Calculated properties

At the GGA-PBE level, omega-Nb (P6/mmm) (remark: doubtful: the average over energy may be far from the value at the Fermi level itself, and can even change the other way) shows a density of states within about 0.2 eV of the Fermi level of 0.994 states/eV per atom.
According to PBE+D3(BJ), NbWS2Se2 (P3m1, #156) has a density of states within about 0.2 eV of the Fermi level of 0.461 states/eV per atom.
According to r2SCAN meta-GGA, MoSi4C5 (P3m1, #156) has a density of states within about 0.2 eV of the Fermi level of 0.142 states/eV per atom.
According to rev-vdW-DF2, Hf2ZrSe4Te2 (P3m1, #156) has a density of states within about 0.2 eV of the Fermi level of 0.221 states/eV per atom.